Task: estimate the r2SCAN+U+rVV10 result for Cs₄VCl₆ [P4/mnc].
Answer: theoretical least direct gap 3.25 eV

Task: estimate the r2SCAN meta-GGA result for KNa₃Np₂S₆ [C2/m].
Answer: theoretical least direct gap 1.09 eV and theoretical band gap with spin-orbit coupling 0.96 eV

Q: What does HSE06 hybrid DFT give for K₃Li₂NbF₉ [P3̄m1]?
A: The theoretical least direct gap is 2.34 eV.

Task: estimate the HSE06 hybrid DFT result for Cs₂PbCo₃F₁₂ [P1̄].
Answer: theoretical least direct gap 1.43 eV and theoretical band gap with spin-orbit coupling 1.43 eV

Q: What does HSE06 hybrid DFT give for aktashite (Cu₆Hg₃As₄S₁₂)?
A: The theoretical least direct gap is 1.25 eV, the theoretical band gap with spin-orbit coupling is 1.25 eV and the theoretical least direct gap with spin-orbit coupling is 1.25 eV.

Task: estimate the r2SCAN meta-GGA result for NaLi₂USe₄ [I4/mmm].
Answer: theoretical least direct gap 0.89 eV and theoretical band gap with spin-orbit coupling 0.65 eV

Task: estimate the HSE06 hybrid DFT result for K2TlInCl4 [P2/m].
Answer: theoretical least direct gap 3.97 eV, theoretical band gap with spin-orbit coupling 3.80 eV and theoretical least direct gap with spin-orbit coupling 3.85 eV

Q: What does HSE06 hybrid DFT give for C₆H₅BrN₂O [P2₁/c]?
A: The theoretical least direct gap is 4.33 eV and the theoretical band gap with spin-orbit coupling is 4.32 eV.

Q: What does r2SCAN+rVV10 give for Rb₂Na₃InBr₆ [C2/m]?
A: The theoretical least direct gap is 3.38 eV.

Task: estimate the HSE06 hybrid DFT result for BaAg2PbF8 [I-4].
Answer: theoretical least direct gap 1.99 eV, theoretical band gap with spin-orbit coupling 1.95 eV and theoretical least direct gap with spin-orbit coupling 1.95 eV

Task: estimate the HSE06 hybrid DFT result for Ag₇S₂BrCl₂ [Imm2].
Answer: theoretical least direct gap 2.35 eV and theoretical band gap with spin-orbit coupling 1.56 eV

Q: What does HSE06 hybrid DFT give for Ca4Mn4O11 [P21]?
A: The theoretical least direct gap is 2.52 eV.

Task: estimate the HSE06 hybrid DFT result for CeSb₃S₆ [P2₁/m].
Answer: theoretical least direct gap 1.64 eV

Q: What does HSE06 hybrid DFT give for Na₂PdCr₂O₈ [P1̄]?
A: The theoretical least direct gap is 2.50 eV and the theoretical band gap with spin-orbit coupling is 2.43 eV.

Q: What does HSE06 hybrid DFT give for Ag₃RuF₆ [P2₁/c]?
A: The theoretical least direct gap is 2.02 eV.

Q: What does HSE06 hybrid DFT give for CsKSiTeS₂ [C2/m]?
A: The theoretical least direct gap is 3.09 eV, the theoretical band gap with spin-orbit coupling is 2.81 eV and the theoretical least direct gap with spin-orbit coupling is 2.96 eV.

Q: What does HSE06 hybrid DFT give for changoite (Na₂Zn(SO₄)₂·4H₂O)?
A: The theoretical least direct gap is 7.02 eV and the theoretical band gap with spin-orbit coupling is 6.92 eV.

Task: estimate the r2SCAN meta-GGA result for CeY2NpO8 [Pmmm].
Answer: theoretical least direct gap 0.82 eV and theoretical band gap with spin-orbit coupling 0.43 eV

Task: estimate the HSE06 hybrid DFT result for AgIrTeO6 [P-31c].
Answer: theoretical least direct gap 0.96 eV

Task: estimate the r2SCAN+rVV10 result for C₁₀H₇ClN₂O₂ [P2₁].
Answer: theoretical least direct gap 1.50 eV

Task: estimate the HSE06 hybrid DFT result for PbS₃ [P2₁/m].
Answer: theoretical least direct gap 0.69 eV, theoretical band gap with spin-orbit coupling 0.60 eV and theoretical least direct gap with spin-orbit coupling 0.70 eV

Q: What does HSE06 hybrid DFT give for CeTaO₄ [I4₁/a]?
A: The theoretical least direct gap is 3.90 eV.

Q: What does HSE06 hybrid DFT give for rhombohedral CoZrF₆?
A: The theoretical least direct gap is 5.19 eV.

Task: estimate the HSE06 hybrid DFT result for Tl6PoO12 [R-3].
Answer: theoretical least direct gap 0.34 eV, theoretical band gap with spin-orbit coupling 0.35 eV and theoretical least direct gap with spin-orbit coupling 0.35 eV